{"compound": "Ta8Ag", "space_group": "I4/mmm", "system": "(110) surface, 13.6 Å film", "method": "DFT-HSE06", "theoretical band gap [eV]": 0.00}
{"compound": "VFe4Ga3", "space_group": "I4/mmm", "method": "PBEsol+DMFT", "largest lasting moment of a d shell in the paramagnet [μB]": 0.411, "largest instantaneous moment of a d shell [μB]": 1.751}
{"compound": "Si2Te2I", "space_group": "P-1", "system": "isolated sheet, 1 layer thick", "method": "HSE06+D3", "mean distance to the nearest neighbour [Å]": 2.435, "height between the outermost atoms [Å]": 5.326, "lattice constant a [Å]": 6.861, "lattice constant b [Å]": 7.535}
{"compound": "Mn4Ni3Pd", "space_group": "I4/mmm", "method": "PBEsol+DMFT", "largest lasting moment of a d shell in the paramagnet [μB]": 3.660, "largest instantaneous moment of a d shell [μB]": 3.787}
{"compound": "CaPtCuGa2", "space_group": "I-4m2", "system": "(100) surface, 4.1 Å film", "method": "DFT-r2SCAN", "work function [eV]": 3.77}
{"compound": "CuAl2Se4", "space_group": "I-42m", "system": "(101) surface, 19.1 Å film", "method": "r²SCAN+SOC", "density of states within about 0.2 eV of the Fermi level [states/eV per atom]": 0.666}
{"compound": "LaY2Fe9", "space_group": "R-3m", "method": "BEEF-vdW", "magnetic moment [μB/atom]": 1.51}
{"compound": "SrHOCl", "space_group": "P6_3mc", "system": "(11-20) facet, 8.2 Å thick", "method": "DFT-r2SCAN", "surface energy [J/m2]": 0.50}
{"compound": "Mn4Co5Ni", "space_group": "P4/mmm", "method": "PBEsol+DMFT", "largest lasting moment of a d shell in the paramagnet [μB]": 3.116, "largest instantaneous moment of a d shell [μB]": 3.377}
{"compound": "Sr4Sb2O", "space_group": "I4mm", "system": "(100) facet, 7.4 Å thick", "method": "DFT-r2SCAN", "mean distance to the nearest neighbour [Å]": 2.794, "distance between the film's outermost nuclei [Å]": 5.515, "shortest distance between two atoms [Å]": 2.489}
{"compound": "MoReSe4", "space_group": "Pmmn", "system": "isolated sheet, 4-layer stack", "method": "r²SCAN+D3(BJ)", "mean distance to the nearest neighbour [Å]": 2.501, "height between the outermost atoms [Å]": 23.08, "mean spacing of the layers [Å]": 6.527}
{"compound": "Sr3LaFe4O12", "space_group": "Im-3m", "system": "neutral O vacancy, 40-atom cell", "method": "HSEsol", "remark": "doubtful", "net spin moment of the cell [μB]": 36}
{"compound": "SrAgVO4", "space_group": "P2_1/m", "system": "Ti atom occupying a vanadium lattice site, site fraction 1/4", "method": "BEEF-vdW", "net spin moment of the cell [μB]": 0.999, "largest spin moment on one atom [μB]": 0.234}
{"compound": "MnFe2F8", "space_group": "I-42m", "method": "DFT-r2SCAN", "remark": "not the ground state", "largest spin moment on one atom [μB]": 4.440}
{"compound": "W3Mo13", "space_group": "Amm2", "system": "neutral missing Mo atom (site 3 of 7), 32 atoms per supercell", "method": "DFT (LDA)", "remark": "doubtful", "density of states within about 0.4 eV of the Fermi level [states/eV per atom]": 0.607}
{"compound": "LuSn2", "space_group": "Cmcm", "system": "(001) surface, 4.3 Å film", "method": "BEEF-vdW", "remark": "doubtful: it includes the strain energy of another functional's geometry", "surface energy [J/m2]": 0.76}
{"compound": "PtPd3", "space_group": "P-6m2", "system": "(11-20) surface, 8.2 Å film", "method": "rVV10", "remark": "doubtful", "density of states within about 0.2 eV of the Fermi level [states/eV per atom]": 2.221}
{"compound": "HgZn3STe3", "space_group": "Amm2", "system": "(010) facet, 8.5 Å thick", "method": "DFT-PBEsol", "surface energy [J/m2]": 0.34}
{"compound": "Hf2SSe3", "system": "neutral Se vacancy (site 2 of 3) in a sheet, 36-atom cell", "method": "HSE12", "ionization potential [eV]": 4.83}
{"compound": "TiVO3", "space_group": "R3c", "system": "neutral missing Ti atom, vs. pure elements, 40 atoms/cell", "method": "GAM", "remark": "doubtful: it includes the strain energy of another functional's geometry", "formation energy [eV]": 3.46}
{"compound": "TiIrZnGa", "space_group": "F-43m", "system": "(110) facet, 8.6 Å thick", "method": "MACE-MPA-0 (machine-learned potential)", "surface energy [J/m2]": 1.33}
{"compound": "CuCdAlTe3", "space_group": "Cm", "system": "Hg atom occupying a Cu lattice site, site fraction 1/6", "method": "DFT-PBEsol", "remark": "doubtful", "substitution energy [eV]": 0.74}
{"compound": "CoNi2", "system": "(0001) film, about 12 Å thick ({111} on the underlying cubic axes)", "method": "BLYP", "work function [eV]": 4.46}
{"compound": "NbMo2Pt", "space_group": "Ama2", "system": "(110) facet, 10.2 Å thick", "method": "DFT-HSE06", "remark": "doubtful: it includes the strain energy of another functional's geometry", "surface energy [J/m2]": 2.75}